formula	system	method	remark	ΔE$_{B}$(F 1s) vs. F bonded to C in gas-phase Hhfac, mean of 3 alike atoms [eV]
bare monoclinic HfO2(-111)	F atom (in C5HF6O2; bonded to C; F-C 1.33 Å; one of 2 alike) of reacted hexafluoroacetylacetone (enol) (split into C5HF6O2 (on Hf) and H (on O)), coverage 0.76 per nm²	PBEsol ΔSCF on r2SCAN+rVV10 geometries	not checked against measurements; other products may be lower	-0.56